{"formula": "Cl-covered Si(001)-2×1, strained by −1.5% in its plane", "case": "reaction H2(g) + Cl* → H* + HCl(g) (exchange with a surface group; the two bonds swap partners) at a surface Si atom, 2.29 nm² cell", "xc": "HSE06-D3(BJ)//r²SCAN+rVV10", "remark": "not checked against measurements", "E_ads before reaction (negative = bound) [eV]": -0.05, "net reaction energy including product desorption, from separated reactants to separated products [eV]": 0.73, "reaction energy ΔE, separated reactants → adsorbed products (before desorption) [eV]": 0.56, "E_des (product) [eV]": 0.17}
{"formula": "amorphous SiO₂ with 1.4 free OH per nm²", "case": "ligand transfer O* + NbF5 → O-NbF4* + F*, which hands F to a top Si atom (originally bonded to 4 O), simulation cell with a 1.45 nm² cross-section parallel to the surface", "xc": "r²SCAN+rVV10", "remark": "not checked against measurements; one patch of a glass that a learned potential made; the site is in a strained three-membered ring; the surface is metastable, as it has a lower form", "E_ads before reaction (negative = bound) [eV]": -1.23, "E(product) − E(separated reactants) [eV]": -1.62, "ΔE_rxn (separated reactants → product, most favourable site found) [eV]": -2.42}